{"formula": "P6₃mc phase of ZnO with 1.39% of its zinc atoms replaced by cadmium (5.9×10²⁰ cm⁻³)", "case": "neutral dopants arranged periodically, fixed undoped r2SCAN cell, without spin-orbit interaction", "xc": "TASK on r2SCAN geometries", "remark": "not checked against measurements", "free-carrier-to-dopant ratio n_free/N_dop (carriers in host bands)": 0.00}
{"formula": "MgZnO2 (Pmc21) with 6.25% of the Zn sites occupied by Zr (1.3×10²¹ cm⁻³)", "case": "ordered alloy, neutral dopants in a periodic supercell, undoped r2SCAN lattice parameters, without SOC", "xc": "TASK on r2SCAN geometries", "remark": "not checked against measurements; one dopant per cell can't show mixed charge states", "free-carrier-to-dopant ratio n_free/N_dop (carriers in host bands)": 0.00}
{"formula": "S-doped 3C-SiC (F-43m) with 6.25% of the Si sites substituted (3.0×10²¹ cm⁻³)", "case": "periodically repeated neutral impurity with 3m point symmetry, at the pure host's r2SCAN lattice constants, SOC not included", "xc": "DFT (r2SCAN)", "remark": "not checked against measurements; another form is close in energy, and other methods may prefer it; one dopant per cell can't show mixed charge states", "free-carrier-to-dopant ratio n_free/N_dop (carriers in host bands)": 0.00}
{"formula": "substitutionally Hf-doped Zn2SnO4 (P4122) (25% of Sn sites, 3.1×10²¹ cm⁻³)", "case": "neutral dopants arranged periodically, fixed undoped r2SCAN cell, without spin-orbit interaction", "xc": "HSE06 on r2SCAN geometries", "remark": "not checked against measurements", "free-carrier-to-dopant ratio n_free/N_dop (carriers in host bands)": 0.00, "calculated host Eg without dopants [eV]": 3.228, "energy separation of filled and empty bands in the doped crystal at the calculated k-points [eV]": 3.497}
{"formula": "Ge_Zn-doped MgZnO2 (Pmc2_1, 3.12% of Zn sites, 6.6×10^20 cm^-3)", "case": "ordered alloy, neutral dopant supercell, cell not relaxed after doping (undoped r2SCAN lattice), m site, no spin-orbit", "xc": "LAK on r2SCAN geometries", "remark": "not checked against measurements; another form is close in energy, and other methods may prefer it; one dopant per cell can't show mixed charge states", "free-carrier-to-dopant ratio n_free/N_dop (carriers in host bands)": 0.00}
{"formula": "F-43m InAs containing 2.8×10²⁰ cm⁻³ of Tl_In defects (1.56% of In sites)", "case": "ordered neutral dopants, r2SCAN+rVV10 lattice parameters of the pristine host, spin-orbit coupling neglected", "xc": "TASK on r2SCAN geometries", "remark": "not checked against measurements", "free-carrier-to-dopant ratio n_free/N_dop (carriers in host bands)": 0.00}
{"formula": "rutile-phase GeO2 (space group P42/mnm) with 4.17% of the Ge atoms replaced by Zr (1.5×10²¹ cm⁻³)", "case": "neutral dopants arranged periodically, fixed undoped r2SCAN cell, without spin-orbit interaction", "xc": "DFT (r2SCAN)", "remark": "not checked against measurements", "free-carrier-to-dopant ratio n_free/N_dop (carriers in host bands)": 0.00}
{"formula": "F-43m ZnTe containing 5.6×10²⁰ cm⁻³ of In_Zn defects (3.12% of Zn sites)", "case": "ordered neutral dopants, r2SCAN+rVV10 lattice parameters of the pristine host, spin-orbit coupling neglected", "xc": "LAK on r2SCAN geometries", "remark": "not checked against measurements; one dopant per cell can't show mixed charge states", "free-carrier-to-dopant ratio n_free/N_dop (carriers in host bands)": 0.00}
{"formula": "γ-InSe (R3m) with 2 at.% of the In sublattice occupied by Ge (3.4×10^20 cm^-3)", "case": "bulk layered material, dopants in the neutral charge state, periodically repeated, on the site beside 3 Se and 1 In above the midplane of its layer (along z), pristine-host r2SCAN+rVV10 cell, 3m point symmetry, without SOC", "xc": "LAK on r2SCAN+rVV10 geometries", "remark": "not checked against measurements; another form is close in energy, and other methods may prefer it; one dopant per cell can't show mixed charge states", "free-carrier-to-dopant ratio n_free/N_dop (carriers in host bands)": 0.00}
{"formula": "substitutionally Si-doped Zn2SnO4 (P4122) (12.5% of Sn sites, 1.5×10²¹ cm⁻³)", "case": "neutral dopants arranged periodically, fixed undoped r2SCAN cell, without spin-orbit interaction", "xc": "TASK on r2SCAN geometries", "remark": "not checked against measurements", "free-carrier-to-dopant ratio n_free/N_dop (carriers in host bands)": 0.00}
{"formula": "GaN (hexagonal, P63mc) with 6.25% In occupancy on the Ga site (2.7×10²¹ cm⁻³)", "case": "neutral dopants arranged periodically, fixed undoped r2SCAN cell, without spin-orbit interaction", "xc": "TASK on r2SCAN geometries", "remark": "not checked against measurements", "free-carrier-to-dopant ratio n_free/N_dop (carriers in host bands)": 0.00}
{"formula": "2H-MoS2 (P63/mmc) substitutionally doped with germanium to 7.7×10²⁰ cm⁻³ (2.08% of the sulfur sites)", "case": "neutral dopants periodically arranged in the layered bulk, cell fixed to the undoped r2SCAN+rVV10 one, spin-orbit interaction omitted", "xc": "LAK on r2SCAN+rVV10 geometries", "remark": "not checked against measurements; one dopant per cell can't show mixed charge states", "free-carrier-to-dopant ratio n_free/N_dop (carriers in host bands)": 0.00}